According to optB88-vdW//r²SCAN+rVV10, the reaction O-[C3H9Si]* + RuCp2 → O-Ru(C5H5)* + [C3H9Si]C5H5 (RuCp2 = bis(cyclopentadienyl)ruthenium) at a full inhibitor layer of (dimethylamino)trimethylsilane (bound by SiMe3(NMe2) + H* → SiC3H9* + C2H7N; 2.8 per nm²) on a-SiO2 with an OH site density of 4.1 sites/nm² (1.45 nm² cell) (remark: not checked against measurements; a higher saddle may lie on the way; one patch of a glass that a learned potential made; the slab has a lower form) has an apparent barrier (transition state vs. separated reactants) of 3.23 eV and a barrier height measured from the adsorbed state of 3.95 eV.

According to ωB97M-V//ωB97X-D3(BJ), the gas-phase dissociative electron attachment e⁻ + InMe(NH2)2 → InMe(NH2) + NH2⁻ (remark: not checked against measurements) has an E_th (thermochemical, 0 K) of 2.51 eV.

According to HSE06 on r²SCAN+rVV10 geometries, B1-phase GaN with Zn occupying 8.33% and Zr occupying 8.33% of cation sites (stress-free, one quasi-random Ga40Zn4Zr4N48 cell) (remark: this method missed its lab check) has a calculated VBM–CBM gap (counting any defect levels) of 2.13 eV.

At the r²SCAN+rVV10 level, anatase-type TiO2 containing 1 interstitial H and 1 Ti-site Y for every 8 formula units (lowest arrangement found, stress-free, space group P1, the ideal anatase cell's axes a ≤ b) (remark: not checked against measurements; includes local shifts around the defects) shows an average polar displacement of Ti along a of 0.012 Å, a mean polar displacement Δ_Ti along b of 0.042 Å and an average polar displacement of Ti along c of 0.040 Å.

At the r²SCAN+rVV10 level, aluminum- and cerium-doped Pca2_1 ZrO2 with the two dopants on 6.25% and 3.12% of the cation sites respectively and 1.56% of the O sites vacant for charge compensation (stress-free, one quasi-random Zr29Al2CeO63 cell, uniform polarization reversal through the tetragonal structure) shows a volume per cation at the transition state of 33.98 Å³ and a calculated VBM–CBM gap (at the transition state) of 2.24 eV.

According to scalar-relativistic r²SCAN, an isolated V⁰–Te⁰ atom pair (lowest electronic state found, spin-unrestricted) has a ⟨S²⟩ at 2.2 Å of 3.99.

According to scalar-relativistic Hartree-Fock, an isolated B⁰–Sr⁰ atom pair (lowest electronic state found, relative to the separate atoms) (remark: not checked against measurements) has a pair interaction energy at an interatomic distance of 0.125 Å of 8978.8 eV, a pair interaction energy at an interatomic distance of 0.15 Å of 6480.6 eV, a pair interaction energy at an interatomic distance of 0.2 Å of 3750.5 eV, a pair interaction energy at an interatomic distance of 0.25 Å of 2424.7 eV, a pair interaction energy at an interatomic distance of 0.3 Å of 1672.9 eV and a pair interaction energy at an interatomic distance of 0.35 Å of 1169.9 eV.

At the LAK on r²SCAN geometries level, an O atom (bonded to 2 Ga and 1 Zn; 3.84 Å from the defect) at interstitial H (charge +1; as a hydroxyl; nearest metals Ga at 2.5 Å, Zn at 2.5 Å, In at 3.0 Å, Ga at 3.4 Å and In at 3.4 Å) in amorphous indium gallium zinc oxide with an atomic ratio of In:Ga:Zn = 1:4:1 (remark: such values missed their lab check; a learned potential made the glass) shows a C_Q (e²qQ/h) of ¹⁷O of 5.43 MHz.

At the RPBE//rev-vdW-DF2 level, the reaction 6 AlH3(N(CH3)3)(g) + Ru(CO)4(g) → RuAl6(s) + 6 N(CH3)3(g) + 4 CO(g) + 9 H2(g) (remark: this method missed its lab check, putting depositions too far uphill) shows a reaction energy (electronic) of -1.43 eV, a thermodynamic driving force as ΔG of reaction at 200 °C, each gas at 1 bar of -8.95 eV, a thermodynamic driving force as ΔG of reaction at 300 °C, each gas at 1 bar of -10.39 eV and a thermodynamic driving force as ΔG of reaction at 400 °C, each gas at 1 bar of -11.85 eV.

At the r²SCAN+rVV10 level, the rutile phase of TiO2 ((111) film strained 50% of the way to the lattice of SnO2, space group Cc) (remark: not checked against measurements) shows an O contribution to the valence band maximum of 0.96, a Ti character of the CBM of 0.94 and an O character of the CBM of 0.06.

According to RPBE//r²SCAN+rVV10, the etch step F2(g) → F (on a further Ge) + F (on the site's own Ge), with none of the surface's bonds parted (the first reaction of F2 near the Ge-Ge back bond of (*Ge)2GeF2; once the site has reacted with 1 HF) on germanium (100) surface in the 2×1 reconstruction with one hydrogen atom at each end of every dimer (1.28 nm² cell) (remark: not checked against measurements) has a relative energy of the product (separated reactants = 0) of -4.09 eV.

At the r²SCAN+rVV10//rev-vdW-DF2 level, N2H4 adsorbed on Ru(0001) precovered with 1.9 (EtCp) per nm² (1.59 nm² cell) (remark: the same calculation in rev-vdW-DF2 missed its lab check on clean surfaces; the clean surface's cell may differ in width) shows a change in E_ads with respect to the pristine surface (positive = less strongly bound) of 0.64 eV.

At the ωB97M-V//ωB97X-D3(BJ) level, the gas-phase ion-pair formation e⁻ + SiCl4(PMe3) → SiCl4⁻ + PMe3⁺ + e⁻ (remark: not checked against measurements) shows an E_th (thermochemical, 0 K) of 7.27 eV.

At the LDA level, Hf0.5Zr0.5O2 with the monoclinic P21/c crystal structure (clamped to the polar phase's (001) plane at +3% biaxial strain, in its own lowest orientation, one quasi-random Hf16Zr16O64 cell) (remark: not checked against measurements) shows a pseudocubic lattice parameter, shortest axis of 5.049 Å, a middle pseudocubic lattice parameter of 5.147 Å and a long-axis lattice parameter of the pseudocubic cell of 5.354 Å.

According to r²SCAN+rVV10, tetragonal (P4mm) BaTiO3(001) sandwiched between SrO-terminated SrVO3(001) electrodes under short-circuit conditions (17 cation planes thick, ending in TiO2, cubic perovskite SrVO3 strained to fit the film, abrupt single-domain model, planes counted from the interface that the polarization points away from) (remark: not checked against measurements) has an average Bader charge of the cations in cation plane 1 of 2.31 e, an average Bader charge of the cations in cation plane 2 of 1.56 e, an average Bader charge of the cations in cation plane 3 of 2.30 e, an average Bader charge of the cations in cation plane 4 of 1.56 e, an average Bader charge of the cations in cation plane 5 of 2.30 e and an average Bader charge of the cations in cation plane 6 of 1.56 e.

According to rev-vdW-DF2, the band of the umbrella of CH3 bonded to C (one mode per cell) at the reacting site after the step EtSH → SEt* + H* (EtSH dissociates at a bond to H) on bare Co(0001) surface (0.8 nm² cell) (remark: not checked against measurements; the product may have lower forms) has an out-of-plane IR intensity per cell of 0.2 km/mol.

At the PBEsol level, a (110) superlattice of rutile TiO2 and ZrO2 (2 and 1 cation planes in turn, stress-free, space group P-1, the ideal rutile cell's axes a ≤ b, single domain at 0 K and fixed strain) (remark: the same calculation in r2SCAN+rVV10 missed its lab check; the rutile cell can't hold a distortion that may lower it; undoped rutile TiO2 comes out much too soft) shows an orientationally averaged static dielectric constant of 73.8, a static dielectric constant along the stacking direction of 81.2, a static dielectric constant along a of 52.4, a static relative permittivity along the b axis of 58.5 and a static dielectric tensor component ε_cc of 111.

According to PBE0-D3(BJ)//ωB97X-D3(BJ), the gas-phase dissociation Zn(CH2SiMe3)Cl → ZnCl + CH2SiMe3 (remark: not checked against measurements) has a BDE at 0 K of 3.14 eV.

According to r2SCAN, a-Al2O3/a-In3GaZn2O8 interface with a nearby oxygen vacancy (5.4 Å into the amorphous In3GaZn2O8 from interface 1, at a site bonded to 3 In + 1 Zn) (remark: one site in one model; shallow levels aren't counted; a nearby site is lower; a lower state of another sort isn't counted; a lower structure may be missing) has an only stable charge state within the gap of amorphous In3GaZn2O8 of 2 e.

At the r2SCAN level, the 24 In atoms in amorphous phase of InGaZnO4 (270 K/ps quench) (defect-free, quenched sample 8) (remark: not checked against measurements; a learned potential made the glass) shows an atom-to-atom spread (1σ) of the initial-state In 1s shift of 0.28 eV, a minimum initial-state ΔBE(In 1s) referenced to the average BE of -0.72 eV and a highest In 1s binding energy shift from the atoms' average in the initial-state approximation of 0.54 eV.

At the LAK on r²SCAN geometries level, InGaZnO4 (R3m) with Ti on 4% of the Ga sites (4.9×10²⁰ cm⁻³) (crystal with Ga and Zn in separate layers, periodic array of neutral dopants, at the undoped r2SCAN lattice, no spin-orbit coupling) (remark: the same calculation in HSE06 missed its lab check) shows an E_F relative to the VB edge of 2.773 eV, an optical band gap widening of 0.797 eV, a m*_opt (electrons) of 0.366 mₑ and an intraband plasma frequency of 1.36 eV.

At the HSE06 (relaxed in HSE06) + transition-state theory with r²SCAN prefactors level, interstitial H in amorphous In-Ga-Zn oxide (In:Ga:Zn = 1:1:4) (156-atom sample no. 5) (remark: a learned potential made the glass; the activation energy is too high, to judge by measurements) shows a log10 of the defect diffusivity in cm²/s, charge +1, 100 °C of -18.7, a log10 of the defect diffusivity in cm²/s, charge +1, 200 °C of -14.8, a log10 of the defect diffusivity in cm²/s, charge +1, 300 °C of -12.3 and a log10 of the defect diffusivity in cm²/s, charge +1, 400 °C of -10.6.

At the transition-state theory on r²SCAN-D4//PBE0-D3(BJ) level, the gas-phase reaction As(NiPr2)3 → As(NHiPr)(NiPr2)2 + propene (remark: not checked against measurements) shows a log10 k_uni (s⁻¹) in the high-pressure limit at 200 °C of -14.0, a log10 k_uni (s⁻¹) in the high-pressure limit at 300 °C of -9.2 and a log10 k_uni (s⁻¹) in the high-pressure limit at 400 °C of -5.8.

According to r2SCAN, interstitial C diffusion in Ni3Si (Pm-3m, no. 221) (at the highest saddle for diffusion in three dimensions, C next to 4 Ni) has a minimum C-Ni distance of 1.73 Å, a separation of the carbon atom from the closest ideal C-neighboring nickel lattice site of 1.23 Å and a site-to-site distance d for the C jump of 2.45 Å.

At the r2SCAN level, interstitial nickel at the 30° Shockley partial with an phosphorus core in GaP (F-43m, no. 216) (Burgers vector 1/6⟨112⟩, line along ⟨110⟩, glide plane (111), core structure: glide set, with its core atoms paired along the line, one defect per 15.4 Å of line) (remark: not checked against measurements; includes the potential of a charged line, which depends on the cell) shows a (0/-1) transition level above the bulk valence band maximum for the defect at the dislocation core of 0.73 eV.

At the r²SCAN + T-matrix and Boltzmann transport level, Fe at an interstitial site (Fe_i) in 4H-SiC (4H polytype, charge +2, no free-carrier scattering, averaged over directions) (remark: this method missed its lab check on dopants that give free carriers; the defect's scattering is probably a little low) shows a defect concentration n_d that lowers κ_L by 10% at 300 K of 6.9e+18 cm^-3 and a defect concentration n_d that lowers κ_L by 50% at 300 K of 1e+20 cm^-3.

At the PBE0-D3(BJ)/SMD//B3LYP-D4 with no outer waters level, the aqueous conversion of [Pb(C3H4N2)(H2O)4]²⁺ (roughly square pyramidal, singlet, ligand bound by 1 ring N, protonated at ring N) to [Pb(C3H4N2)(H2O)3]²⁺ (seesaw, singlet, ligand bound by 1 ring N, protonated at ring N) (balanced by liquid water; ligand, in any protonation state: pyrazole) (remark: not checked against measurements) shows a standard Gibbs free energy change at 25 °C of -7.6 kJ mol⁻¹.

At the r2SCAN level, an O atom (bonded to 4 In; to 3 In without the defect; 3.40 Å from the defect) at interstitial H (charge -1; as a hydroxyl; nearest metals Zn at 2.3 Å, Zn at 2.5 Å, In at 2.7 Å, In at 2.9 Å and In at 2.9 Å) in a-InZnO (In:Zn = 2:1) (remark: not checked against measurements; a learned potential made the glass; it may ionize in a larger cell; metals trap two of the electrons, and in HSE06 such forms are almost never as stable as charge +1; includes a lasting rearrangement of the glass; without the cell's charged background, about 0.2 eV higher per unit of positive charge; with the core hole its sign may differ) shows an initial-state O 1s core-level binding energy shift relative to the O average in the defect-free film of -0.13 eV and an initial-state O 1s core-level binding energy shift relative to the same atom in the defect-free structure of -0.02 eV.

According to r2SCAN, an O atom (bonded to 1 In and 2 Ga; 2.67 Å from the defect) at an O vacancy holding one H (charge -1; as H on metal; the missing O was bonded to 2 In and 1 Ga; nearest metals Ga at 1.8 Å, In at 2.2 Å, In at 2.2 Å, Ga at 3.4 Å and In at 3.5 Å) in amorphous indium gallium zinc oxide with an atomic ratio of In:Ga:Zn = 2:3:1 (remark: such values missed their lab check; a learned potential made the glass; it may ionize in a larger cell; metals trap two of the electrons, and in HSE06 such forms are almost never as stable as charge +1; includes a lasting rearrangement of the glass) has a C_Q (e²qQ/h) of ¹⁷O of 3.15 MHz and a quadrupole asymmetry parameter η of 0.45.

At the harmonic transition-state theory on r²SCAN+rVV10//rev-vdW-DF2 level, the reaction SiClCH3* → SiCH3* + Cl* on Si-terminated PtSi(011) (axes b < a < c) (remark: the same calculation in rev-vdW-DF2 missed its lab check on barriers) shows a log10 of the forward rate constant in s⁻¹ at 200 °C of 10.2, a log10 of the forward rate constant in s⁻¹ at 300 °C of 10.6, a log10 of the forward rate constant in s⁻¹ at 400 °C of 10.9 and a log10 of the backward rate constant in site⁻¹ s⁻¹ at 300 °C and unit coverages of 5.5.

At the HSE06 ΔSCF on r²SCAN geometries level, a Ga atom (neighbours O at 1.78, 1.84 and 1.85 Å; H at 1.61 Å; nearest metal Ga at 2.80 Å; 1.61 Å from the defect) at an O vacancy holding two H (charge 0; as two H on metals; the missing O was bonded to 3 Ga; nearest metals Ga at 1.6 Å, Ga at 2.0 Å, Ga at 2.1 Å, Ga at 3.5 Å and Ga at 3.5 Å) in a-GaZnO (Ga:Zn = 5:1) (remark: not checked against measurements; a learned potential made the glass) shows a ΔE_B(Ga 2p) with respect to the pristine-film Ga average of 0.15 eV.

At the rev-vdW-DF2 level, Rh(211) with adsorbed SiHF (remark: this method missed its lab check; some starts fell apart, so it may be short-lived) shows an E_form (ref. HF(g), SiH4(g), H2(g)) of -3.26 eV.